GGA-PBEsol predicts that the (11-20) surface of MgCdZn2S4 in P3m1 (9.8 Å film) has a surface energy per unit area of 0.46 J/m².
DFT-LDA gives the monoclinic Re2Ni4GaAl(100) surface in C2/m (10.6 Å thick) (remark: doubtful: it includes the strain energy of another functional's geometry) a surface energy per unit area of 2.92 J/m².